RPBE on r2SCAN geometries predicts that an V atom occupying an Ni site in amorphous Ni50Zr50 (averaged over sites) (remark: not checked against measurements; a learned potential made the glass; only 2 sites gave a value) has an E_sub with μ_V and μ_Ni set to the bulk elements of 1.57 eV. r2SCAN+rVV10 predicts that rutile TiO2 with 1 In for Ti and 1 Sb for Ti in 16 formula units (lowest arrangement found, stress-free, space group P1, the ideal rutile cell's axes a ≤ b) (remark: not checked against measurements; the rutile cell can't hold a distortion that may lower it; functionals disagree on whether it's polar; the cell is polar, so this may be a frozen ferroelectric's response; undoped rutile TiO2 comes out much too soft; includes local shifts around the defects) has an ionic polarization P_ion (nominal charges) of 7.4 μC/cm2. HSE06 on r2SCAN+rVV10 geometries predicts that antipolar Pbca-ZrO2 with 6.25% of the host cations replaced by strontium and 3.12% of the oxygen sites left vacant to compensate (coherent with the (111) plane of the polar phase at +2% biaxial strain, in its own most stable orientation, one SQS supercell (Zr30Sr2O62)) (remark: not checked against measurements) has a calculated E_gap (counting any defect levels) of 5.28 eV. r2SCAN meta-GGA predicts that a vacant O site near the interface of the Al2O3/SiO2 stack on the (001) face of Si (interface 4 (bottom Si(001) face against a-SiO2), d = 1.4 Å into the SiO2, site bonded to 2 Si atoms) (remark: one site in one model; includes a wider rearrangement of the stack; the same calculation in HSE06 missed its lab check) has an effective correlation energy U (negative for negative-U behavior), charge state +1 of -0.68 eV. HISS predicts that near-interface H interstitial in HfSiO4/Si(001) (0.1 Å into the amorphous HfSiO4 from interface 2, the lower (001) face of Si against HfSiO4, bonded to 2 Si at charge +1, bonded to 1 Si at charge -1) (remark: one site in one model; the same calculation in HSE06 missed its lab check) has a trap energy ET − EV for the +1/-1 transition, referenced to the Si valence band of 0.99 eV. HSE06 hybrid DFT gives a substitutional vanadium impurity at the B site in cubic boron nitride (F-43m) (spin magnetic moments of 0 and 1 μB in charge states +2 and +1, respectively) (remark: such values missed their lab check) a relaxation energy in charge state +2, from the equilibrium geometry of charge state +1 of 0.52 eV, a Huang–Rhys factor S for relaxation in charge state +2 from the geometry of charge state +1 of 4.5, an effective vibrational energy ħΩ of the charge +2 state along the +2/+1 configuration coordinate of 103 meV, a relaxation energy in charge state +1, from the equilibrium geometry of charge state +2 of 0.56 eV, a Huang–Rhys factor S for relaxation in charge state +1 from the geometry of charge state +2 of 4.7 and an effective vibrational energy ħΩ of the charge +1 state along the +2/+1 configuration coordinate of 109 meV. HSE06 ΔSCF on r2SCAN geometries gives La on Hf's site next to a vacancy of O in HfSiO4 (I41/amd) (charge -1, atom: Hf with 7 O at 2.07 to 2.26 Å, 2.3 Å from the defect) (remark: such values missed their lab check, which had only other elements; the frozen core may make Hf's shifts 10 to 20% too large) a Hf 4f XPS chemical shift relative to the defect-free host of -0.64 eV. r2SCAN meta-GGA gives Sb_Ga in 3C-gallium phosphide (spin magnetic moments of 0 and 1 μB in charge states +2 and +1, respectively) (remark: this method missed its lab check) a (+/2+) charge transition level above the VBM of 0.72 eV and a (+/2+) charge transition level below the CBM of 1.13 eV. r2SCAN on HSE06 geometries predicts that the Fe_Ga-Li_Ga associate in beta-gallium oxide (C2/m) (charge 0, spin 5/2, on the Ga site with 4 O at a mean 1.84 Å and the Ga site with 6 O at a mean 2.00 Å, about C1 symmetry, nucleus: O with 1 Fe at 1.73 Å, 1 Ga at 1.87 Å and 1 Li at 1.96 Å, 1.73 Å from the atom with the most spin) (remark: in a test radical the isotropic part was over 25% off the all-electron value) has a ¹⁷O isotropic hyperfine coupling constant of -7.63 MHz and a ¹⁷O dipolar hyperfine coupling T (A∥ = a_iso + 2T) of 5.79 MHz. r2SCAN+rVV10 gives Re5 cluster on Al(111) (lowest in energy among the flat-lying isomers) (remark: the flat form may be barely stable, or a saddle) a minimum Re–Re distance within the cluster of 2.38 Å, a shortest interatomic distance to Al in the surface of 2.41 Å, a net spin magnetization of the cluster by Hirshfeld partitioning of 1.1 μ_B and an adhesion energy relative to the free cluster frozen in its supported geometry (positive = bound) of 14.30 eV. PBEsol on HSE06 geometries gives the Sn_Ge-V_Si associate in zincblende SiGe (F-43m) (an ordered alloy, charge -1, spin 1/2, about Cs symmetry, nucleus: Sn with 3 Si at 2.73 Å and 3 Ge at 2.94 to 3.02 Å, part of the defect, 3.02 Å from the atom with the most spin) (remark: sensitive to the k-mesh) a spin density integrated over the atom's Voronoi cell of 0.013 electrons. G0W0@ωB97X-D3(BJ)//ωB97X-D3(BJ) gives gaseous InCl(NEtMe) (name: chloro(ethylmethylamido)indium) (remark: not checked against measurements) a binding energy of occupied level 19, counted from the highest, with levels of like energy grouped of 19.6 eV, a binding energy of occupied level 20, counted from the highest, with levels of like energy grouped of 20.0 eV, a binding energy of occupied level 21, counted from the highest, with levels of like energy grouped of 22.0 eV, a binding energy of occupied level 22, counted from the highest, with levels of like energy grouped of 22.8 eV, a binding energy of occupied level 23, counted from the highest, with levels of like energy grouped of 23.8 eV and a binding energy of occupied level 24, counted from the highest, with levels of like energy grouped of 24.1 eV. binary-encounter-Bethe (BEB) theory on G0W0 levels//ωB97X-D3(BJ) gives gaseous Ni(dmamp) (name: (1-dimethylamino-2-methyl-2-propoxo)nickel) (remark: not checked against measurements) a Maxwellian electron-impact ionization rate coefficient at Te = 2 eV of 1.2e-15 m³/s, a Maxwellian electron-impact ionization rate coefficient at Te = 3 eV of 7.2e-15 m³/s, a Maxwellian electron-impact ionization rate coefficient at Te = 5 eV of 3.9e-14 m³/s and a Maxwellian electron-impact ionization rate coefficient at Te = 10 eV of 1.9e-13 m³/s. r2SCAN meta-GGA predicts that the La_Zr-Ta_Zr associate in monoclinic zirconia (P21/c) (charge 0, atom: Ta with 7 O at 1.94 to 2.24 Å, part of the defect) has a Ta Bader charge q (ground state) of 2.92 e. HSE06+rVV10 on r2SCAN+rVV10 geometries gives Zr single atom + V_Se(top) + V_Se(bottom), nearest pair, in free-standing 1T-HfSe2 monolayer (as-landed position, N_sheet = 46 with PBC) (remark: the spin state depends on the k-mesh) an energy of the highest occupied state referenced to the atom-side vacuum level of -4.62 eV and an ε_LUMO relative to E_vac on the atom's side of -4.31 eV. HSE06 hybrid DFT predicts that F_P in zincblende boron phosphide (defect charge -1, 1 unpaired spin, with off-site relaxation of F) (remark: from a small supercell, whose images affect the defect strongly) has a shortest F–B distance among the neighbors of F and of its initial site of 1.40 Å, a stretching constant k(F–B) for the nearest B among atoms neighboring F or its starting site of 21.6 eV/Å², a F–B distance for the 2nd nearest B atom among the neighbors of F and of its initial site of 2.47 Å, a longitudinal force constant between F and the 2nd nearest of the B atoms neighboring it or its starting site of 1.4 eV/Å², a fluorine–boron separation for the 3rd to 4th closest B atoms in the combined coordination environment of F and its starting site of 2.50 Å and a F–B stretching force constant for the 3rd to 4th nearest B among the neighbors of F and of its initial site of 1.1 eV/Å².